DFT results

## UCuGa (P63/mmc)
LDA results
V/N: 16.2 A^3/atom

## Au2SnSb (R3m)
r²SCAN results
V/N: 23.6 A^3/atom